Simulation summary

r²SCAN gives Ru on Ti's site in rutile TiO2 [P42/mnm] (net spin 3 μB at charge +1 and 2 μB at charge 0, in a metastable form at charge +1) (remark: the carrier changes its orbital on the way; depends on the cell's size; from an extrapolated curve; such barriers missed their lab check, and real ones can be far lower) a classical capture barrier from the configuration-coordinate curves (electron capture at charge +1) of 0.04 eV.
PBEsol ΔSCF on r2SCAN+rVV10 geometries predicts that a C atom (in CO; bonded to O, and to Al of the surface) of the adsorbed product of the step CCTBA → CO* + C11H10Co2O5* (CCTBA dissociates at its Co-C bond) on bare α-Al2O3(0001) (coverage 0.73 per nm²) (remark: not checked against measurements; the product may have lower forms; less sure, as electrons probably drifted into a level that the hole pulls down; functionals disagree widely) has a core-level C 1s binding-energy shift (relative to C bonded to O and Co in gaseous CCTBA, a mean over 6 such atoms) of -0.03 eV.
HSE06 on r2SCAN geometries predicts that the recoil ejection of GeF from the surface of clean Ge(100)-p(2×2) buckled-dimer surface after addition of 12.5 F atoms per nm² (Ge at z_top − 1.73 Å (z_top = highest atom), GeF kicked as one unit along the outward normal, bonded to the surface via 2 Ge-Ge and 2 Ge-F, A = 1.28 nm², T = 0 K) (remark: the same calculation in r2SCAN missed its lab check on differences between elements' cohesive energies) has a frozen-atom removal energy (to take neutral GeF far away with every atom frozen) of 5.18 eV.
HSE06 ΔSCF on r2SCAN+rVV10 geometries gives a C atom (in C9H17N2Zr; bonded to H, 2 C and Zr; one of 5 alike) of the adsorbed product of the step O-H* + ZrCp(NMe2)3 → O-Zr(C5H5)(NMe2)2* + HNMe2 on hydroxylated m-ZrO2(001) at a bridging OH coverage of 7.5 nm⁻² (adsorption density 0.93 nm⁻²) (remark: not checked against measurements; the product may have lower forms) a core-level C 1s binding-energy shift (relative to C bonded to H, 2 C and Zr in gaseous ZrCp(NMe2)3) of -0.35 eV.
HSE06 ΔSCF predicts that an O atom (bonded to 2 Hf at 1.99 to 2.66 Å and 1 Zr at 2.02 Å; 2.9 Å from the defect's centre; 3.1 Å into the orthorhombic Hf0.5Zr0.5O2 from the interface) at an O vacancy (charge 0; 4.5 Å into the orthorhombic Hf0.5Zr0.5O2 from the interface) in a stack of amorphous SiO2 with an orthorhombic Hf0.5Zr0.5O2(100) overlayer (remark: atoms' shifts narrowly missed their lab check; one small model of the interface; the alloy is an ordered stand-in) has a core-level O 1s binding-energy shift (relative to the mean line inside the orthorhombic Hf0.5Zr0.5O2 without the defect) of -0.81 eV.
HSE gives a Si atom (bonded to 2 O at 1.63 to 1.65 Å and 2 Si at 2.36 to 2.38 Å; bonded to the added O; 0.4 Å into the Si from the Si/SiO2 interface at the channel's lower face) at a Si dangling bond (backed by two Si and one O) with added OH (charge 0; 0.7 Å into the amorphous SiO2 from the Si/SiO2 interface at the channel's lower face) in a stack of lanthanum-doped HfO2/SiO2 on (001) silicon (remark: one small model of the interface) an intrinsic-atomic-orbital (IAO) charge of Si (ground state) of 1.09 e.
ωB97M-V/SMD//B3LYP-D4 predicts that Si–N bond cleavage in the silicon nitride cluster model Si(NH2)F2-NHSiH3 by HF with H3PO4 in aqueous solution (explicit solvation by 3 extra waters, 1 molar etchant in preassociated form, associative channel, distinct from the lowest channel identified) (remark: this method missed its lab check; ωB97M-V's Si-N barriers are far below those from measured etch rates) has a Gibbs energy barrier at 25 °C (largest rise from the reactants or any minimum reached first) of 86.5 kJ/mol.
r2SCAN+rVV10 gives the reaction B-N + HBr → B-Br + H-N of one molecule with one B-N bond in sp²-bonded a-BN (at a typical 1.48 Å bond making B–N–B angles of 105° and 108°, target B bonded to 3 N, leaving N to 3 B) (remark: this method missed its lab check on reaction energies; the glass is a bond-switching model) a free energy of reaction (each gas at 1 bar, 25 °C) of 2.85 eV, a free energy of reaction (each gas at 1 bar, 400 °C) of 3.46 eV and a free energy of reaction (each gas at 1 bar, 900 °C) of 4.24 eV.
RPBE//rev-vdW-DF2 predicts that C2H5 adsorbed on Ir(111) precovered with 11.6 F per nm² (1.03 nm² cell) (remark: the same calculation in rev-vdW-DF2 missed its lab check on clean surfaces) has a formation energy (against CH4(g) and H2(g)) of 1.42 eV and a change in adsorption energy from the clean surface (positive if weaker) of -0.15 eV.
ωB97X-D3(BJ) predicts that the gas-phase oxidative addition Ir(hfac)(CO)2 + N2H4 → Ir(hfac)(NH2)2(CO)2 (hfac: hexafluoroacetylacetonate) has a N-N distance (broken bond, in the product) of 2.92 Å, a N-N Mayer bond order (broken bond, in the product) of 0.00, a Ir-N distance (shorter new bond in the product) of 2.02 Å, a Ir-N Mayer bond order (shorter new bond in the product) of 0.89, a Ir-N distance (longer new bond in the product) of 2.03 Å and a Ir-N Mayer bond order (longer new bond in the product) of 1.01.
r2SCAN+rVV10 gives wurtzite Zn0.67Mg0.33O with Ti on 4.17% of the cation sites and compensating vacancies on 4.17% of the cation sites (stress-free, one quasi-random Zn28Mg16Ti2O48 cell) (remark: the cell is held, and may deform if free) a mean Born effective charge of Zn (perpendicular to c) of 2.01 e, a mean Born effective charge of Zn (along c) of 2.07 e, a mean Born effective charge of Mg (perpendicular to c) of 1.90 e, a mean Born effective charge of Mg (along c) of 2.04 e, a mean Born effective charge of Ti (perpendicular to c) of 3.66 e and a mean Born effective charge of Ti (along c) of 4.54 e.
r2SCAN on HSE06 geometries gives a Rh substitutional on Ga (Rh_Ga) in ZnGaInO4 [P2/m, No. 10] (Ga and Zn ordered in rows, charge -1, spin 1/2, about Cs symmetry, nucleus: Ga with 5 O at 1.87 to 2.15 Å, 5.51 Å from the atom with the most spin) a quadrupole coupling eQVzz/h of ⁶⁹Ga of 7.28 MHz and a net spin on the atom (in its Voronoi cell) of 0.001 electrons.
harmonic transition-state theory on r2SCAN+rVV10//rev-vdW-DF2 gives the dissociation of adsorbed PtF6 into adsorbed PtF5 and adsorbed F on the Si-terminated (011) surface of PtSi (b < a < c setting) precovered with 17.7 Pt per nm² (surface cell area 1.58 nm²) (remark: the same calculation in rev-vdW-DF2 missed its lab check on clean surfaces' barriers; may be too fast, as any rise to the separated fragments isn't counted) a log10 of the forward rate constant in s⁻¹ (200 °C) of 2.9, a log10 of the forward rate constant in s⁻¹ (300 °C) of 4.6, a log10 of the forward rate constant in s⁻¹ (400 °C) of 5.8 and a log10 of the reaction probability per collision from the gas (300 °C) of 0.0.
GGA-PBEsol gives diffusion of the interstitial N along the Σ3 (112)[1-10] symmetric tilt grain boundary in L12 Al3Sc (remark: not checked against measurements) a segregation energy from the same defect in bulk Al3Sc (negative if bound) of -0.88 eV.
PBE0-D3(BJ)/SMD//B3LYP-D4 with 12 explicit outer waters predicts that the aqueous equilibrium [WO2(C2HO4)(C2O4)(OH)]²⁻ + C2H2O4 ⇌ [WO(C2O4)3]²⁻ + 2 H2O (ligand, in any protonation state: oxalate) (remark: not checked against measurements, and ωB97M-V/SMD's mean absolute error on binding constants is 2.5 log units) has a log10 of the equilibrium constant at 25 °C of -5.6.
r2SCAN+rVV10 gives a shorted FeCAP made of (001)-oriented Pca21 Hf0.5Zr0.5O2 and (100)-oriented, oxygen-terminated RuO2 electrodes (8 cation planes thick, ordered alloy, rutile RuO2 strained to fit the film, abrupt single-domain model, polarization counted from cubic fluorite, with 1 O removed for each outermost cation at its top interface, polarized toward the top interface, at the interface that the polarization points toward) (remark: not checked against measurements; an electrode reconstructed; the film reconstructed here) a distance from the film's outermost cations to the electrode's first plane of 0.70 Å, a buckling of the electrode's first plane of 0.54 Å and a Bader charge of the nearer half of the electrode of -10.90 e/nm².
one-shot HSE06 on r2SCAN+rVV10 orbitals and geometries predicts that an unsupported (001) nanosheet comprising 6 cationic layers of m-ZrO2 (P21/c) (2×1 lateral cell (54 Å²), no adsorbates, 2 substitutional Sm at Zr sites and 1 V_O, dopants in the subsurface cation layer) (remark: the same calculation in r2SCAN+rVV10 missed its lab check; includes a lasting rearrangement of the host; the doped film is only metastable with the dopants in the middle; includes a rearrangement of a face with the dopants in the middle) has a segregation energy from the film's middle (negative if favorable) of -0.634 eV per Sm.
HSE06 on r2SCAN geometries predicts that an In atom (bonded to 6 O; 3.35 Å from the defect) at interstitial H (charge -1; as H on metal; nearest metals Zn at 1.9 Å, In at 1.9 Å, In at 2.1 Å, In at 3.1 Å and In at 3.2 Å) in amorphous In-Ga-Zn oxide (In:Ga:Zn = 3:1:1) (remark: such values missed their lab check, which had only other elements; a learned potential made the glass; usually not the lowest form at this charge; includes a lasting rearrangement of the glass; the sign means little, as η is near 1) has a quadrupole coupling C_Q of ¹¹⁵In of 160 MHz.
HSE06 on r2SCAN geometries gives a Zn atom (bonded to 4 O; 2.98 Å from the defect) at interstitial H (charge -1; as H on metal; nearest metals Ga at 1.6 Å, Zn at 1.8 Å, Zn at 3.0 Å, Ga at 3.4 Å and Ga at 3.4 Å) in amorphous Ga-Zn oxide (Ga:Zn = 2:1) (remark: such values missed their lab check; a learned potential made the glass; usually not the lowest form at this charge) a quadrupole coupling C_Q of ⁶⁷Zn of 19.6 MHz.
LAK on r2SCAN geometries gives an O atom (bonded to 1 In and 3 Zn; to 2 In and 2 Zn without the defect; 3.28 Å from the defect) at an O vacancy (charge +2; the missing O was bonded to 2 In and 2 Zn; nearest metals Zn at 2.2 Å, Zn at 2.2 Å, Ga at 2.7 Å, In at 2.8 Å and In at 2.9 Å) in amorphous multicomponent oxide with In, Ga and Zn cations in a mole ratio of 1:1:4 (remark: such values missed their lab check; a learned potential made the glass) a quadrupole coupling C_Q of ¹⁷O of -3.26 MHz.
B3LYP-D4/C-PCM predicts that the intermediate in the aqueous oxidation of the Si-H bond of SiH(SiH3)(OH)-H (a cluster model of silicon) by H2O2 (3 further explicit waters, etchant at 1 mol/L, multistep oxidation; at this point: adduct) has a Si-H distance (bond to the leaving group) of 1.492 Å.
r2SCAN + T-matrix and Boltzmann transport predicts that a Fe interstitial defect (Fe_i) in cassiterite (SnO2) (charge state +2, 4 unpaired electrons, free-carrier scattering neglected, defect concentration 1 × 10²⁰ cm⁻³, directionally averaged) (remark: this method missed its lab check on dopants that give free carriers; the defect's scattering is probably a little low; leaves out scattering by the defect's spin or reorientation) has a reduction of the lattice thermal conductivity at 300 K of 34 % and an added thermal resistivity at 300 K of 11 m K/kW.
r2SCAN+rVV10 gives the reaction SiH3(NiPr2) → SiH3* + NiPr2* (dissociative adsorption) on Mo(110) with a 0.5 ML p(2×1) O overlayer in threefold hollow sites (1.12 nm² surface cell) a Bader charge of the reacting Mo atom at the transition state of 0.81 e, a Bader charge of the reacting O atom at the transition state of -1.43 e, a Bader charge of the reacting Si atom at the transition state of 2.89 e and a Bader charge of the reacting N atom at the transition state of -1.07 e.
DD-RSH-CAM gives a H substitutional on P (H_P) in Al3GaP4 [P-43m, No. 215] (atomically ordered alloy) (remark: a charge may not be stable) a lowest stable charge of -2 e.
ωB97M-V//r2SCAN+rVV10 gives the reaction Mg* + 2 F* + 2 Hacnac(g) → Mg vacancy + Mg(acnac)2(g) + 2 HF(g) (acnac = 4-iminopent-2-en-2-olate) at a top Mg atom (originally bonded to 5 F) on MgF2 surface with (110) orientation (1.58 nm² surface cell) (remark: r2SCAN+rVV10 missed its lab check on which materials etch) an overall reaction energy per atom removed of 4.99 eV.
r2SCAN molecular dynamics gives a primary O recoil in MgO [Fm-3m, No. 225] (184-atom simulation box at 0 K, one trajectory at recoil energy 81 eV, 6 bonded Mg neighbours, knock-on along [0.63 1 -0.58] at 40° to the direction towards one of them, Mg atom 3.5 Å forward along the recoil axis and 0.9 Å off it) a number of vacant Mg sites left of 0.00, a number of vacant O sites left of 1, a number of atoms left out of place (interstitial, shifted or on another element's site) of 2, a number of atoms that took a like atom's site of 0.00 and a final distance of the struck atom from its site of 4.8 Å.
PBEsol on r2SCAN geometries predicts that Pt migration by the vacancy mechanism in TiTaN2 [I41/amd] (an ordered alloy, on N's site, paired with a vacancy of N) (remark: the same calculation in r2SCAN missed its lab check; diffusion in real samples may be far faster) has an activation energy of diffusion with equilibrium vacancies (against N2) of 4.88 eV.
optB88-vdW//rev-vdW-DF2 gives the reaction Cu(hfac)(cod)* → Cu(cyclo[CCH2CH2CHCHCH2CH2CH])(hfac)* + H* on Al-terminated θ-CuAl2(001) (cod: 1,5-cyclooctadiene, hfac: hexafluoroacetylacetonate) (remark: the same calculation in rev-vdW-DF2 missed its lab check; a bond is so stretched that an adsorbate may be little more than its pieces; a lower path, on which other bonds change too, may exist; it probably has a faster way to split) an activation barrier from the adsorbed reactant of 1.50 eV.
LAK on r2SCAN geometries gives an O atom (bonded to 4 In; 3.31 Å from the defect) at an O vacancy (charge +2; the missing O was bonded to 3 In; nearest metals In at 2.2 Å, In at 2.3 Å, In at 2.5 Å, In at 3.4 Å and In at 3.4 Å) in indium gallium oxide (amorphous, 2 In per 1 Ga) (remark: such values missed their lab check; a learned potential made the glass; the sign means little, as η is near 1) a quadrupole coupling C_Q of ¹⁷O of -2.74 MHz.
HSE06 ΔSCF on r2SCAN+rVV10 geometries predicts that a surface O atom (bonded to 2 Hf, and to P of the adsorbate; 0.1 Å above the adsorbate-free surface's top heavy atom) beside reacted PCl3 (split into Cl2P (on Hf and O) and Cl (on Hf)) on clean (-111)-oriented monoclinic HfO2 surface (adsorption density 0.76 nm⁻²) (remark: its lab check passed, but had no case like this; other products may be lower) has a core-level O 1s binding energy (from the vacuum level of the adsorbate-free surface, calibrated to one measured line) of 537.55 eV and a core-level O 1s binding-energy shift (relative to the substrate's own line) of 2.06 eV.
optB88-vdW//rev-vdW-DF2 predicts that atomic H on RuAl(100), Al termination, precovered by 11.2 H per nm² (surface cell area 1.61 nm²) (remark: the same calculation in rev-vdW-DF2 missed its lab check on clean surfaces) has a formation energy (against H2(g)) of -0.27 eV.
rev-vdW-DF2 with HSE06 band edges gives Ni on Si's site in ZrSiO4 [I41/amd] (with the pure elements as reservoirs) (remark: not checked against measurements) a formation energy with Fermi level in mid gap of 7.54 eV and a most stable charge with Fermi level in mid gap of -1 e.